Computed values

- a-HfO2 slab with 6.7 surface OH per nm², reaction O-[C6H15Si]* + Hf(NMe2)4 → O-Hf(NMe2)3* + [C6H15Si]NMe2 (Hf(NMe2)4 = tetrakis(dimethylamido)hafnium) at a full inhibitor layer of butyl(dimethylamino)dimethylsilane (bound by SiMe2(nBu)(NMe2) + H* → SiC6H15* + C2H7N; 2.5 per nm²), less one molecule per cell,, in-plane cell area 1.19 nm², pressure of the gas 10 Pa: transition-state theory on r2SCAN+rVV10 (remark: not checked against measurements; from a constrained structure, not a true saddle; one patch of a glass that a learned potential made; with estimated vibrations) log10 of the first-order pre-exponential factor for reaction of the adsorbed species in s⁻¹ at 250 °C 13.1, log10 of the rate constant from the adsorbed state in s⁻¹ at 250 °C -4.3